Computed values

crystal  space group  case  method  remark  result
the gas-phase protolysis ZrCl4 + HN(CH3)2 → Zr(N(CH3)2)Cl3 + HCl  -  -  transition-state theory with Eckart tunneling on ωB97M-V//ωB97X-D3(BJ)  this method missed its lab check on rates  log₁₀[k∞(100 °C)/(cm³ molec⁻¹ s⁻¹)] -21.6; log₁₀[k∞(200 °C)/(cm³ molec⁻¹ s⁻¹)] -19.9; log₁₀[k∞(300 °C)/(cm³ molec⁻¹ s⁻¹)] -18.8; log₁₀[k∞(400 °C)/(cm³ molec⁻¹ s⁻¹)] -18.0
bare CoSi2(111), ending in a Si-Co-Si trilayer  -  ordered monolayer of the carboxylic acid C19H38O2 (R-COOH → RCOO* + ½ H2, R = octadecyl)  rev-vdW-DF2  this kind of calculation missed its lab check  SAM packing density with the lowest energy per adsorbate (3.28 vs 4.1 vs 5.47) 4.10 molecules/nm²
amorphous HfOF₂  -  reaction Hf(acac)4* → Hf vacancy + Hf(acac)4(g) at a top Hf atom (originally bonded to 6 F), 1.39 nm² cell  ωB97M-V//r²SCAN+rVV10  not checked against measurements; a state may be metastable; crowded by its periodic images; one site of one small amorphous model  energy cost of releasing the etch product from the surface into the gas phase 3.57 eV
Ta  #229  random substitution of tantalum by copper, 12.0 per 100 lattice sites  LDA on PBEsol geometries  -  DOS at EF 1.0 states/(eV atom)
bare tetragonal W2N(001), of the β-Mo2N type  -  ordered monolayer of the amine C12H27N (R-NH2 → RNH2*, R = dodecyl)  optB88-vdW on rev-vdW-DF2 geometries  this kind of calculation missed its lab check  energetically most favourable coverage on a per-molecule basis, of 3.64 and 5.46 3.64 molecules/nm²
amorphous In-Zn oxide (In:Zn = 1:3)  -  Zn atom (with a share of the trapped electrons; neighbours O at 1.98, 2.06 and 2.07 Å; nearest metal Zn at 2.45 Å; 1.9 Å from the defect) at an O vacancy (charge 0; the missing O was bonded to 1 In and 3 Zn; nearest metals Zn at 1.8 Å, Zn at 1.9 Å, In at 2.2 Å, Zn at 2.8 Å and Zn at 3.4 Å)  HSE06 on r²SCAN geometries  such values missed their lab check; a learned potential made the glass  zinc-67 quadrupolar coupling C_Q 44.7 MHz; asymmetry parameter of the nuclear quadrupole interaction 0.15
SiO₂ (amorphous, free surface OH: 1.4 nm⁻²)  -  etch step (*O)SiF3 + HF(g) + NH3(g) → *OH + NH3(g) + SiF4(g) (HF breaking the last Si-O back bond, with NH3 as the proton's relay; once the site has reacted with 2 HF), at the Si that starts bonded to F at 1.56, F at 1.57, F at 1.58 and O at 1.59 Å, whose 1.59 Å bond breaks, 1.45 nm² cell  r²SCAN+rVV10  one patch of a glass that a learned potential made; one site of one small amorphous model; the surface is metastable, as it has a lower form  slab HOMO energy vs. vacuum before the reaction step -7.97 eV; position of the slab's lowest empty level prior to reaction, with the vacuum level set to zero -2.32 eV; top of the slab's occupied states relative to vacuum at the end of the step, with any evolved gas removed -7.60 eV; vacuum-referenced energy of the slab's lowest unoccupied state after reaction and desorption of any volatile product -1.95 eV
atomic chlorine on the Ni-terminated (100) surface of δ-Ni₂Si (lattice axes b < a < c), precovered with 2.9 CH₂CHCH₂ per nm²  -  1.05 nm² cell  r²SCAN+rVV10//rev-vdW-DF2  the same calculation in rev-vdW-DF2 missed its lab check on clean surfaces  surface binding energy of the adsorbate, Eb (negative if bound) -3.42 eV; ΔE_ads relative to the clean surface (positive = weaker adsorption) 0.27 eV
O vacancy with added N near the amorphous Al₂O₃/amorphous InGaZnO₄ interface  -  2.5 Å into the amorphous InGaZnO4 from interface 2  r2SCAN meta-GGA  one site in one model; a nearby site is lower; a lower state of another sort isn't counted; a lower structure may be missing; the defect moves or rebonds away from this site; an unsure charge correction; not checked against measurements  dissociation energy for release of a free N atom, EF = E_VBM of a-InGaZnO₄ 6.95 eV; E_bind of N (isolated-atom reference, positive = stable against loss of the atom), EF at mid-gap of amorphous InGaZnO₄ 4.95 eV
Ti-Al compound TiAl₃  #139  point defect Heᵢ, most stable site, He next to 1 Ti and 4 Al  r2SCAN meta-GGA  -  He LVM energy (lowest of 3 modes, fixed host) 56 meV; He vibrational energy ħω (middle of three modes, frozen host lattice) 56 meV; highest of the three localised-mode energies of helium (frozen host) 106 meV
gaseous V(SH)3  -  name: tris(sulfanyl)vanadium  G0W0@ωB97X-D3(BJ)//ωB97X-D3(BJ)  not checked against measurements  binding energy of occupied level 1, counted from the highest, with levels of like energy grouped 9.6 eV; binding energy of occupied level 2, counted from the highest, with levels of like energy grouped 9.6 eV; binding energy of occupied level 3, counted from the highest, with levels of like energy grouped 9.8 eV; binding energy of occupied level 4, counted from the highest, with levels of like energy grouped 9.8 eV; binding energy of occupied level 5, counted from the highest, with levels of like energy grouped 9.9 eV; binding energy of occupied level 6, counted from the highest, with levels of like energy grouped 10.2 eV
amorphous InGaZnO_x (In/Ga/Zn molar ratio 3/2/1)  -  O atom (neighbours Zn at 1.94 Å (which has 4 O), In at 2.09 Å (5 O), In at 2.10 Å (5 O)), defect-free, quenched sample 2, 1 eV broadening, energy scale calibrated to ZnO's measured peak  r²SCAN with half a core hole  such values missed their lab check; a learned potential made the glass  O K-edge XANES onset energy at σ = 0.25 Mb 531.25 eV; O K-edge XAS centroid (528–548 eV) 538.33 eV; location of the 1st of 4 maxima in the O K-edge absorption cross-section 533.9 eV; position of the 2nd of 4 oxygen K-edge absorption peaks 538.1 eV; O K-edge absorption peak energy (3rd of 4 peaks) 540.3 eV; location of the 4th of 4 maxima in the O K-edge absorption cross-section 544.2 eV
Pr-doped monoclinic Hf₀.₅Zr₀.₅O₂ (P21/c) with Pr on 12.5% of cation sites and charge-compensating vacancies on 3.12% of O sites  -  stress-free, one quasi-random Hf14Zr14Pr4O62 cell  r²SCAN+rVV10  not checked against measurements  bulk modulus K (VRH) 175 GPa; G_VRH 84 GPa
SH,H-co-terminated Ge(100)-(2×1), one SH and one H per dimer, with same-side placement of every SH in the row  -  etch step (*Ge)2(*GeH)Ge(SH) + HF(g) + H2O(g) → (*Ge)2GeF(SH) + *GeH2 + H2O(g) (HF breaking the Ge-Ge dimer bond, with H2O as the proton's relay), at a site where one Ge atom starts bonded to S at 2.26, Ge at 2.45, Ge at 2.46, Ge at 2.50 Å, 1.28 nm² cell  r²SCAN+rVV10  -  germanium-fluorine distance in the transition-state geometry, for the bond that forms 1.91 angstrom; oxygen-hydrogen distance in the transition-state geometry, for the bond that forms 1.04 angstrom; germanium-hydrogen distance in the transition-state geometry, for the bond that forms 2.34 angstrom; fluorine-hydrogen distance in the transition-state geometry, for the bond that breaks 1.42 angstrom; oxygen-hydrogen distance in the transition-state geometry, for the bond that breaks 1.01 angstrom; r‡(Ge-Ge), bond cleaved in the reaction 3.37 angstrom
Hf(N(CH₃)₂)* + H* → Hf* + HN(CH₃)₂* on Hf/N-terminated HfN(100)  -  -  harmonic transition-state theory on rev-vdW-DF2  this method missed its lab check on barriers; the saddle is only one stage's, and another may be higher; DFT didn't follow the whole path  lg(kf/s⁻¹) at 200 °C, site-normalised, unit coverages -8.3; lg(kf/s⁻¹) at 300 °C, site-normalised, unit coverages -4.6; lg(kf/s⁻¹) at 400 °C, site-normalised, unit coverages -1.9; log10 of the reverse rate constant in s⁻¹ at 300 °C, per site at unit coverages 8.7
wurtzite AlN  #186  point defect As_Al, net spin 1 μB at charge +1 and 0 μB at charge 0  HSE06 hybrid DFT  one charge is never the lowest (negative U)  (0/+) donor level above the valence band 2.94 eV; (0/+) donor level below the conduction band 2.66 eV
cubic GaSb  -  point defect Hf_Ga, charge +1, no free-carrier scattering, 1e20 defects/cm³  PBEsol (partly with r²SCAN force constants) + T-matrix and Boltzmann transport  the same calculation in r2SCAN missed its lab check on dopants that give free carriers; the defect's scattering is probably a little low; the host's gap nearly or wholly closes in this functional  lattice thermal conductivity κL at room temperature including only the force-constant perturbation of the defect 12.5 W/m-K
antiferrodistortive SrTiO₃  -  Mg_Ti-Hᵢ associate, charge 0, spin 1/2, about C1 symmetry, nucleus: Mg with 6 O at 1.96 to 2.09 Å and 1 H at 2.00 Å, part of the defect, 2.05 Å from the atom with the most spin  r²SCAN on HSE06 geometries  this charge is never the stable one; some of the distortion may be the host's own  ²⁵Mg quadrupolar coupling constant CQ -1.37 MHz; site spin magnetisation (Voronoi-cell integration) -0.004 electrons
diamond cubic Si  Fd-3m  Au on Si's site next to Ga on Si's site, net spin 1 μB at charge -1 and 0 μB at charge -2  DD-r²SCAN + one-dimensional multiphonon theory with HSE06 coupling  such values missed their lab check badly, and real capture can be far faster  electron-capture cross section of the -1 charge state at room temperature, direct multiphonon process 1e-17 cm²
La-substituted polar orthorhombic ZrO₂ with La on 12.5% of cation sites and 3.12% of the O sites vacant to compensate it  -  (111) film at 0% biaxial strain, one quasi-random Zr28La4O62 cell, uniform polarization reversal through the tetragonal structure  r²SCAN+rVV10  not checked against measurements; the polar phase is strongly distorted; the tetragonal structure is distorted; the reversed state isn't stable  kinetic barrier to reach the tetragonal polymorph 7.4 meV per formula unit
pre-reaction complex of the gas-phase protolysis MoI₄ + HN(CH₃)₂ → Mo(N(CH₃)₂)I3 + HI  -  triplet  ωB97M-V//ωB97X-D3(BJ)  not checked against measurements  enthalpy change from the free reactants at 298 K -101.8 kJ mol⁻¹
interstitial O near the interface of amorphous Al2O3 on bixbyite In2O3(001)  -  0.0 Å into the amorphous Al2O3 from interface 2, bonded to 1 Al + 1 In + 1 O at charge +2, bonded to 4 In at charge -2  HSE06 hybrid DFT  one site in one model; a metastable level; not converged with the cell's size; this method missed its lab check; includes rebonding  mass-weighted displacement ΔQ between charge states +2 and +1 7.7 amu^½ Å
Ta₅N₆ (tantalum nitride)  #193  V_Ta–C complex, the lowest of the inequivalent Ta sites, C next to 1 N, host N/Ta displaced off the lattice sites, including the vacancy's formation, C taken from diamond, removed Ta referred to the pure element  RPBE on rescaled r²SCAN geometries  not checked against measurements; the real crystal is probably full of vacancies, unlike this ideal one; a site further from the vacancy may bind it more  solution energy without ZPE correction 3.68 eV
the reaction CH3CH2OH* → CH2CH2OH* + H* on Mo(110) precovered with 1.1 PhMe per nm²  -  1.75 nm² cell  harmonic transition-state theory on optB88-vdW//rev-vdW-DF2  the same calculation in rev-vdW-DF2 missed its lab check on clean surfaces' barriers  log10 of the forward rate coefficient in s⁻¹ at 200 °C 4.9; log10 of the forward rate coefficient in s⁻¹ at 300 °C 6.2; log10 of the forward rate coefficient in s⁻¹ at 400 °C 7.0; log10 of the reverse rate constant in s⁻¹ at 300 °C, per site at unit coverages 1.9